Calculated properties

TiTeSe$_4$ [C2/m]; r2SCAN+rVV10; valence-band hole effective mass at an angle of 2° to c: 0.092 m₀; hole eff. mass (b direction): 0.22 m₀; hole effective mass at 2 degrees from the direction perpendicular to the bc plane: 0.88 m₀